crystal	space group	case	theory	result
FeBiGaO4	Imma	-	PBE+U	maximum spin magnetic moment on a single atom 3.750 Bohr magnetons
In4GaP5	Imm2	[001] axis strained uniaxially by -2.4%	MACE-MPA-0 (machine-learned potential)	volume 25.4 Å3/atom
cubic SrTiO3	Pm-3m	+1% uniaxial strain along [001]	PET-OMat-S (machine-learned potential)	E_strained − E_unstrained 0.963 meV per atom; tension-positive uniaxial stress 2.489 GPa
IrWO5	Amm2	+1.6% biaxial strain in the (001) plane	MACE-MPA-0 (machine-learned potential)	volume 14.0 Å3/atom